Simulation summary

- pristine Ni(111), ordered monolayer of the thiol C8H18S (R-SH → RS* + ½ H2, R = octyl), molecular coverage 5.5 nm⁻², 2 per periodic cell: rev-vdW-DF2 (remark: not checked against measurements; uncertain by about 0.2 μB) change in the ferromagnetic slab's spin moment on coating -0.3 μB per molecule